Simulation summary

At the DFT (PBEsol) level, Co2Ag3 (R-3m) shows a volume per atom of 14.3 Å3/atom. According to DFT (r2SCAN), BaCu2Pt2 (I4/mmm, no. 139) has a volume per atom of 19.8 Å3/atom. According to DFT (PBEsol), C2Nb3Sb2Ta (P3m1, no. 156) has a volume per atom of 15.5 Å3/atom. At the optB86b-vdW level, SnVTe4 (P-6m2) shows a volume per atom of 28.1 Å3/atom. At the r2SCAN+D3(BJ) level, AgCNO (Cmcm, no. 63) shows a volume per atom of 14.7 Å3/atom. According to MS-PBEl, TaAlRu3 (Cmcm) has a volume per atom of 14.4 Å3/atom. According to DFT (PBEsol), PSbZn (I2_12_12_1, no. 24) has a volume per atom of 21.7 Å3/atom. According to hybrid DFT (HSE06), CaCd2Se4Zn (R3m, no. 160) has a volume per atom of 29.0 Å3/atom. At the hybrid DFT (HSE06) level, AgScSe2 (R3m, no. 160) shows a volume per atom of 23.9 Å3/atom. At the TM level, AuInTi (P6_3/mmc, no. 194) shows a volume per atom of 18.2 Å3/atom. At the HSE12s level, GaPt2Y3 (P4/mmm, no. 123) shows a volume per atom of 21.9 Å3/atom. At the DFT (r2SCAN) level, CaFe2Si2 (I4/mmm, no. 139) (uniaxial strain ∥ [100]: -2%) shows a volume per atom of 15.5 Å3/atom. At the r2SCAN+D3(BJ)-ATM level, CsO2Rb (C222_1, no. 20) shows a volume per atom of 23.9 Å3/atom. According to DFT (r2SCAN), CdF2Se2Sr2 (P-4m2, no. 115) has a volume per atom of 22.3 Å3/atom. At the r2SCAN+SOC level, Si2Y3 (P4/mbm, no. 127) shows a volume per atom of 23.9 Å3/atom. According to hybrid DFT (HSE06), Ag3C3N3S2Te (Cm, no. 8) has a volume per atom of 25.7 Å3/atom.